Calculated properties

* GaSiPN4 (Cc), (130) surface plane: r2SCAN (remark: may be polar) surface energy 2.33 J m⁻²